First-principles data

[SevenNet-0 (machine-learned potential)] LiLaMgP2 in Pmmm (remark: doubtful: it relaxed to a cell whose proportions differ from the given one's by over 8%): compression modulus = 60 GPa